| formula | symmetry | case | method | remark | result |
|---|---|---|---|---|---|
| the reaction Ni(acac)2* → Ni(CH3C(O)CHC(CH2)O)(acac)* + H* on Al-terminated NiAl(100) | - | acac: acetylacetonate | RPBE//rev-vdW-DF2 | this method puts whole depositions too far uphill | reaction energy E_rxn, non-interacting separate adsorbates -0.48 eV |
| substitutional Co on the Mo site next to Te vacancy in freestanding 2H-MoTe₂ monolayer | - | - | HSE | the defect holds the carrier little better than the perfect sheet does; a charge is only barely stable; such values missed their lab check | (1-/2-) thermodynamic transition level above the valence band edge 1.50 eV; (1-/2-) thermodynamic transition level below the conduction band edge 0.07 eV; (-1/-2) transition level referenced to vacuum -3.72 eV |
| (Zn, Ti)-codoped w-GaN with Zn on 16.7% and Ti on 16.7% of cation sites | - | biaxially strained (0%) (0001) film, single Ga₃₂Zn₈Ti₈N₄₈ SQS, coherent polarization reversal through the layered hexagonal phase | r2SCAN+rVV10 | not checked against measurements | ferroelectric switching barrier 409.2 meV per formula unit; energy of the polarization-reversed state with respect to the starting state, for a fixed dopant arrangement -0.3 meV per formula unit; P_s = ΔP/2 along the c axis 130.1 μC/cm2 |
| clean Mo(110) | - | band of the symmetric C-H stretch of CH3 bonded to three Mo (one mode per cell) at the reacting site after the step NMe2* → NMe* + CH3* (earlier: NMe2 is adsorbed alone), supercell cross-section 1.1 nm² | rev-vdW-DF2 | not checked against measurements; the product may have lower forms | out-of-plane IR intensity per cell 0.5 km/mol |
| monoclinic (P21/c) ZrO₂ where Al occupies 3.12% of the cation sites and Cl occupies 1.56% of the anion sites | - | relaxed lattice parameters and positions (zero stress), one Zr₃₁AlO₆₃Cl SQS, no configurational averaging | r2SCAN+rVV10 | not checked against measurements | short lattice constant of the pseudocubic cell 5.141 Å; middle pseudocubic lattice parameter 5.215 Å; longest edge of the pseudocubic cell 5.328 Å |
| bare Au(111) | - | ordered monolayer of the phosphonic acid C12H11O3P (R-PO(OH)2 → RPO3H* + ½ H2, R = biphenyl-4-yl) | r2SCAN+rVV10 on rev-vdW-DF2 geometries | not checked against measurements; without the herringbone reconstruction; a small difference, which magnifies errors | differential reaction energy per molecule from 3.43 to 3.92 molecules/nm² (negative = favorable) -1.8 eV; differential reaction energy per molecule from 3.92 to 4.58 molecules/nm² (negative = favorable) -2.0 eV |
| bare diamond(100) with an (2×1) reconstruction of symmetric dimers | - | C atom (bonded to H, N and C) of intact adsorbed pyridine, θ = 0.99 nm⁻² | PBEsol ΔSCF on r2SCAN+rVV10 geometries | not checked against measurements | ΔE_B(C 1s) vs. C bonded to H, N and C in gas-phase pyridine -0.37 eV |
| amorphous ZrO₂ on an amorphous Al₂O₃ substrate | - | Zr atom (bonded to 7 O at 2.12 to 2.36 Å; 1.9 Å from the defect's centre; 2.6 Å into the amorphous ZrO2 from the interface) at an O vacancy (charge 0; 4.2 Å into the amorphous ZrO2 from the interface) in a stack | HSE06 ΔSCF | atoms' shifts narrowly missed their lab check; one small model of the interface; includes a wider rearrangement of the stack | Zr 3d CLS vs. mean BE inside defect-free a-ZrO₂ -1.30 eV |
| Rh(cyclo[CCH₂CH₂CHCHCH₂CH₂CH])(a) → Rh(a) + cyclo[CCH₂CH₂CHCHCH₂CH₂CH](a) on the Rh(211) facet precovered by O at 15.0 per nm² | - | cell cross-section 1.07 nm^2 | RPBE//rev-vdW-DF2 | the surface itself rearranges; the search may have missed a lower arrangement of the layer; a lower path may have been missed; only an estimate, as no saddle converged | E_TS − E_IS, with the adsorbed reactant as initial state 1.61 eV |
| BSG oxide with a 4:15 B-to-Si atomic ratio (simulation cell Si₃₀B₈O₇₂) | - | one NH3 molecule, at one cell's bottleneck, in a ring of 7 Si and 7 O atoms, centred 1.27 Å from the nearest atom of the undisturbed glass, closest contact H to O 1.86 Å | PBE0-D3(BJ) on r2SCAN+rVV10 geometries | not checked against measurements; the glass is a bond-switching model; a lower path may be missing | permeation barrier (highest point on the lowest-barrier path through the glass, relative to the free gas) 0.64 eV; E_TS − E_min for diffusion (TS: highest point of the easiest path through the glass, min: lowest-energy site) 1.70 eV |
| gallium zinc oxide (amorphous, 5 Ga per 1 Zn) | - | O atom (bonded to 2 Ga and 1 Zn; 3.92 Å from the defect) at an O vacancy (charge 0; the missing O was bonded to 3 Ga; nearest metals Ga at 1.5 Å, Ga at 1.7 Å, Ga at 2.4 Å, Ga at 3.1 Å and Ga at 3.4 Å) | r²SCAN | such values missed their lab check; a learned potential made the glass | ¹⁷O C_Q 5.16 MHz; η_Q 0.21 |
| β-Si₃N₄(0001) surface with 6.0 NH₂ groups and 6.0 NH groups per nm² | - | etch step (*N)SiF3 + HCl(g) + NH3(g) → *NH + NH3(g) + SiClF3(g) (HCl breaking the last Si-N back bond, with NH3 as the proton's relay; once the site has reacted with 2 HF), supercell cross-section 1.50 nm² | HSE06-D3(BJ)//r2SCAN+rVV10 | r2SCAN+rVV10 missed its lab check on barriers; a higher saddle may lie on the way | transition-state energy relative to the separated reactants -0.38 eV; energy barrier for the back reaction from the adsorbed product complex 1.14 eV |
| silanol-terminated SiO₂(101) in the α-cristobalite structure, α_OH = 4.9 OH/nm² (single silanols only) | - | reaction O-Mn(EtCp)* + H2O → O-Mn(OH)* + EtCpH (co-reactant's ligand exchange; following O-H* + Mn(EtCp)2 → O-Mn(EtCp)* + EtCpH; the grafted Mn is bonded to one O and one OH of the surface), periodic surface cell, 1.63 nm² | r2SCAN+rVV10 | - | TS distance between the H and C atoms that become bonded 1.36 Å; TS distance between the Mn and O atoms that become bonded 2.08 Å; TS bond length of the O–H bond that is cleaved 1.30 Å; length of the shortest of 5 scissile Mn–C bonds in the TS geometry 2.32 Å; TS bond length r(Mn–C), longest of 5 bonds broken in the reaction 3.18 Å; lower bound on the TS imaginary frequency 986 cm-1 |
| reaction Zr(N(CH3)2)4(g) + 2 SiH4(g) → ZrSi2(s) + 4 CH3NCH2(g) + 6 H2(g) | - | - | rev-vdW-DF2 | this method missed its lab check, putting depositions too far uphill | electronic reaction energy ΔE_r 4.11 eV; reaction Gibbs energy at 200 °C with all gaseous species at partial pressures of 1 bar -0.88 eV; reaction Gibbs energy at 300 °C with all gaseous species at partial pressures of 1 bar -1.76 eV; reaction Gibbs energy at 400 °C with all gaseous species at partial pressures of 1 bar -2.65 eV |
| indium gallium oxide (amorphous, 2 In per 1 Ga) | - | O atom (bonded to 3 In and 1 Ga; 2.56 Å from the defect) at an O vacancy holding two H (charge +2; as one H on metal and a hydroxyl; the missing O was bonded to 4 In; nearest metals In at 2.1 Å, In at 2.2 Å, In at 2.5 Å, In at 2.6 Å and Ga at 3.6 Å) | HSE06 on r2SCAN geometries | such values missed their lab check; a learned potential made the glass; the sign means little, as η is near 1 | ¹⁷O C_Q 2.10 MHz |
| In on P's site near the interface of Al2O3 on In-terminated InP(001) | - | 4.7 Å into the InP from interface 2, the lower cation-terminated (001) face of InP against Al2O3, at a site bonded to 4 In | HSE | one site in one model; this method missed its lab check | position of the vertical 0 → -1 level above the top of the valence band of InP 1.31 eV; relaxation energy after the vertical transition from charge 0 to -1 0.33 eV; position of the vertical -1 → 0 level above the top of the valence band of InP 0.71 eV; relaxation energy after the vertical transition from charge -1 to 0 0.26 eV; ΔQ = (Σ m_i ΔR_i²)^½ between charge states 0 and -1 4.6 amu^½ Å |
| bixbyite In₂O₃(111) ALD starting surface with 3.4 bridging hydroxyls (OH) per nm² | - | reaction O-H* + InMe2(OiPr) → O-InMe(OiPr)* + CH4 (first ligand exchange), periodic surface cell, 1.78 nm² | RPBE//r2SCAN+rVV10 | r2SCAN+rVV10 missed its lab check on barriers | forward reaction barrier from the adsorbed state 1.29 eV; transition-state energy relative to the separated reactants 0.71 eV; reverse barrier height with respect to the products in their adsorbed state 1.44 eV |
| amorphous SnO2 | - | one Ar atom, at one cell's bottleneck, in a ring of 5 Sn and 5 O atoms, centred 1.1 Å from the nearest atom of the undisturbed glass, closest contact Ar to O 2.54 Å | PBE0-D3(BJ) on r2SCAN+rVV10 geometries | not checked against measurements; a learned potential made the glass; bonds of the glass change; a lower path may be missing | permeation barrier (highest point on the lowest-barrier path through the glass, relative to the free gas) 5.20 eV; E_TS − E_min for diffusion (TS: highest point of the easiest path through the glass, min: lowest-energy site) 3.49 eV |
| B replacing Si near the interface of Si₄O₅N₂ on Si(001) | - | z = 1.5 Å into a-Si₄O₅N₂ (z = 0 at interface 2), bonding neighbors: 1 N, 3 O | HISS | one site in one model; shallow levels aren't counted | equilibrium charge state for any Fermi level position in the Si gap -1 e |
| parallel bilayer of H-WTe2 on HfS2 in AbC CaC stacking | - | stacking sequence read from the bottom up, capital letters denote anions, lattice-matched by strain | HSE06-D3(BJ) on r2SCAN+rVV10 geometries | not checked against measurements; rough, as the gap is nearly or fully closed | electrostatic potential difference (vacuum above minus vacuum below) 104.4 mV |
| clean Ge(001)-2×1 | - | reaction PH3(g) → PH2* + H* (dissociative adsorption; PH2 goes to the B atom and H to the Ge atom) at the two atoms of one dimer (bare Ge and bare B), 2.56 nm² cell | HSE06-D3(BJ)//r2SCAN+rVV10 | not checked against measurements | adsorption energy prior to reaction, negative for binding -1.57 eV; overall reaction energy, from the separated reactants to the product -1.66 eV; reaction energy relative to the separated reactants, product at the best site found -1.92 eV |
| beta-Ga₂O₃ | - | cadmium substitutional on gallium (Cd_Ga), charge 0, spin 1/2, on the Ga site with 6 O at a mean 2.00 Å, about C1 symmetry, nucleus: O with 2 Ga at 1.80 to 1.81 Å and 1 Cd at 2.11 Å, 3.19 Å from the atom with the most spin | HSE | - | p contribution to the site's PAW-sphere spin magnetisation 0.042 electrons |
| 2H-MoTe₂ (space group P63/mmc) doped with 1.6×10²¹ cm⁻³ rhenium occupying 12.5% of the molybdenum sites | - | layered bulk, q = 0 dopants in a periodic supercell, cell fixed at the host r2SCAN+rVV10 lattice, dopant site mm2, spin-orbit coupling not included | r2SCAN on r2SCAN+rVV10 geometries | not checked against measurements; another form is close in energy, and other methods may prefer it | doping-induced valence band edge shift (aligned at the host cores) -0.072 eV; fraction of spectral weight preserved at the valence band edge 95 %; atom-projected weight of Re at the valence band edge E_V 6.8 %; valence band edge spin splitting (minority minus majority) 0.079 eV |
| 4H-CSi | - | chlorine–titanium defect pair (Cl_C–Ti_Si), 4H polytype, charge +2, spin 1/2, on the quasi-cubic site of C and the quasi-cubic site of Si, about Cs symmetry, nucleus: Cl with 3 Si at 2.28 to 2.31 Å and 1 Ti at 2.42 Å, part of the defect, 2.42 Å from the atom with the most spin | DD-PBE0 on HSE06 geometries | - | ³⁵Cl quadrupole coupling constant 6.88 MHz; site spin magnetisation (Voronoi-cell integration) 0.032 electrons |
| hexagonal NTa | P6̄2m, hexagonal | cadmium diffusing interstitially | optB86b-vdW on r2SCAN geometries | not checked against measurements | activation energy for migration in the [001] direction 2.61 eV; activation energy for migration in three dimensions 2.90 eV; ΔE (true interstitial − most stable form, on a host atom's site) 0.09 eV; direct interstitial hopping barrier (no intermediate substitutional configuration) 2.52 eV |
| tetragonal Al₃Zr | I4/mmm, tetragonal | isolated [110] nanowire with a diameter of 0.48 nm, made, D0₂₃-type, 6 atoms per period along the axis, Al₄Zr₂ | RPBE on rescaled r2SCAN geometries | not checked against measurements | energy ΔE above the bulk crystal at T = 0 K with Zr metal as the reservoir for atoms in excess of stoichiometry 1.493 eV/atom; excess energy normalised by nominal surface area (T = 0 K, extra atoms referred to zirconium metal) 1.64 J/m² |
| In₂O₃ (Ia-3) doped on O sites at an atomic ratio S/(S + O) = 4.17% (1.9×10²¹ cm⁻³) | - | periodic dopants in charge state q = 0, undoped lattice parameters from r2SCAN, w/o SOC | LAK on r2SCAN geometries | not checked against measurements | number of free carriers each dopant contributes to the host bands 0.00 |
| rutile O₂Ti | P4₂/mnm, tetragonal | iridium substitutional on titanium (Ir_Ti), charge 0, spin 1/2, about C2h symmetry, nucleus: O with 3 Ti at 1.94 to 1.99 Å, 4.08 Å from the atom with the most spin, mean of 4 alike | PBEsol on HSE06 geometries | - | Fermi contact hyperfine coupling a_iso of ¹⁷O -0.48 MHz; anisotropic part b of the ¹⁷O hyperfine interaction (A∥ = a_iso + 2b) -0.81 MHz; electric quadrupole interaction constant eQV_zz/h of O-17 1.00 MHz; site spin magnetisation (Voronoi-cell integration) 0.005 electrons |
| an SnS-type monolayer of SiGeS2 (Si and S above, Ge and S below) | - | relaxed from a polar start | r²SCAN | not checked against measurements; the polarization's branch is taken from another method; another form is lower than the polar one | in-plane polarization P_2D 607 pC/m; cation effective charge over the full polar displacement 3.8 e |
| Nb₂O₅ with an amorphous structure | - | reaction Nb-O + H2S → Nb-SH + H-O of one molecule with one Nb-O bond, attack on Nb bonded to 6 O, cleaving one typical 1.86 Å bond to O that bridges 2 Nb at 145° | r2SCAN on r2SCAN+rVV10 geometries | the same calculation in r2SCAN+rVV10 missed its lab check on reaction energies; a learned potential made the glass; other bonds change too; the search is unsure in glasses with a metal; the molecule splits at another bond first | reaction energy ΔE referenced to the isolated molecule and the bare glass, negative if favorable 0.94 eV |
| interstitial H in amorphous In-Ge oxide (In:Ge = 5:1) | - | charge -1, with H bonded to Ge at 1.49 Å, and 2.32 Å from the nearest O | r²SCAN | a learned potential made the glass; this method's wavenumbers just missed their lab check | highest-frequency H vibrational mode (harmonic) 2275 cm-1; q_Bader(H) -0.22 e |
| C-substituted perovskite BaZrO₃ (1 C on Zr sites per 8 formula units) | - | fully optimized at 0 GPa, space group R3m, pseudocubic axes chosen so that a ≤ b ≤ c | r2SCAN+rVV10 | not checked against measurements; the cell is polar, so this may be a frozen ferroelectric's response; its symmetry isn't settled; includes local shifts around the defects | ionic polarization calculated from formal charges 25.6 μC/cm2 |